Computed values

Crystal; Symmetry; System; Functional; Remark; Result; measured
Pt3Hg; Pm-3m; +1.6% biaxial strain in the (111) plane; PBEsol; -; mean atomic volume 16.3 Å³/atom; -
PbZrTe3; P4mm; -; MACE-MPA-0 (machine-learned potential); "doubtful: it relaxed to a cell whose proportions differ from the given one's by over 8%; without LO-TO splitting"; highest Γ-point phonon frequency 214 cm⁻¹; -
ordered W0.5Mo0.5Te2; -; 2D form; PBE; -; IP 4.80 eV; -
LiAg2Pb; Fm-3m, No. 225; -; r2SCAN; -; mean atomic volume 19.6 Å³/atom; -
CoO; Cmc21, No. 36; -; r2SCAN; -; largest local spin magnetic moment μ_spin 2.402 μ_B; CoO (NaCl type, Fm-3m): ordered moment 3.8 μB (for Co, extrapolated to 0 K)
Sn3SiO8; Cmmm; -; rigid-ion Morse (force field); -; mean atomic volume 11.0 Å³/atom; -
WRuSi; F-43m; -; PBEsol; -; mean atomic volume 16.0 Å³/atom; -
Ti2V2Pt4B7; I4/mmm, No. 139; -; PBE; -; net spin moment 0.00 μB per atom; -
MgAg2; P63/mmc, No. 194; -; PBE; doubtful: the k-mesh, or the interpolation on it, may be too coarse; density of states within about 0.4 eV of the Fermi energy 0.373 states/eV per atom; -
Sr2HfNbO6; P4/mmm; -; SevenNet-l3i5 (machine-learned potential); -; "C44 50.74 GPa; Poisson's ratio (Voigt–Reuss–Hill average) 0.308; isotropic aggregate V_P 6.383 km/s; isotropic aggregate V_S 3.362 km/s; elastic Debye temperature θ_D 464.5 K"; -
ordered MoS0.25SeTe0.75; P3m1, No. 156; +2% (0001) biaxial strain; PBE+D3(BJ); -; "unit-cell edge length a 3.408 angstrom; c-axis length 25.79 angstrom; density ρ 7.132 g/cm3; average nearest-neighbor distance ⟨d_NN⟩ 2.572 angstrom; min. S–1NN distance 2.442 angstrom; distance from S to its farthest first-shell neighbor 2.442 angstrom"; -
NaBeAs; P63/mmc, No. 194; -; PBE; -; "G_VRH 32.96 GPa; Hill Young's modulus E_H 79.37 GPa; C11 151.9 GPa; C12 33.92 GPa; C13 8.94 GPa"; -
PtCu3Al; R3m, No. 160; -; PET-OMat-S (machine-learned potential); without LO-TO splitting; highest Γ-point phonon frequency 323 cm⁻¹; -
In6Se7; P21/m; -2.25% biaxial strain in the (100) plane; PBEsol; -; "strain energy 5.842 meV atom⁻¹; half-trace of the in-plane stress tensor (compression negative) -1.649 GPa"; -
ordered ZnSe0.75Te0.25; P3m1, No. 156; -; PBEsol; -; "density ρ 5.484 g/cm3; average nearest-neighbor distance ⟨d_NN⟩ 2.461 angstrom; unit-cell edge length a 4.054 angstrom; c-axis length 13.32 angstrom; mean bond length between the Zn site and its 4 nearest neighbours 2.489 angstrom"; -
Pb3Zn2SeTe4; C2/m, No. 12; -; r2SCAN; -; hole effective mass m_h* harmonically averaged over directions 0.414 m₀; -
TiTaSiGe; Pmm2; +2% uniaxial strain along [010], other dimensions held; r2SCAN; -; "density of states within about 0.2 eV of the Fermi energy 0.494 states/eV per atom; strain energy 4.630 meV atom⁻¹; uniaxial stress (tension positive) 4.841 GPa"; -
Sb4PAs3; Pmm2; on the lattice of In4PAs3; r2SCAN; -; density of states within about 0.2 eV of the Fermi energy 0.484 states/eV per atom; -
Zr6TiTe2; P-62m, No. 189; -; SevenNet-0 (machine-learned potential); -; "C44 26.54 GPa; Poisson's ratio (Voigt–Reuss–Hill average) 0.364; isotropic aggregate V_P 4.151 km/s; isotropic aggregate V_S 1.922 km/s; elastic Debye temperature θ_D 228.6 K"; -
rock-salt NbN; -; -; PBE; doubtful; density of states within about 0.2 eV of the Fermi energy 0.455 states/eV per atom; -
calcite-type SrCO3; R-3c; +1.5% uniaxial strain along [1-100]; SevenNet-l3i5+D3(BJ) (machine-learned potential); -; "strain energy 0.580 meV atom⁻¹; uniaxial stress (tension positive) 0.872 GPa"; -
CuCl2; P4/mmm; -; PBE+D3; doubtful: it includes the strain energy of another functional's geometry; ΔE relative to P21/c 184.2 meV atom⁻¹; -
ScGe2TaO6; Amm2, No. 38; -; r2SCAN; -; formation energy from the elements -2.47 eV per atom; -
CrFe4; C2/m, No. 12; +3.6% [001] uniaxial strain; LDA; -; net spin moment 1.58 μB per atom; -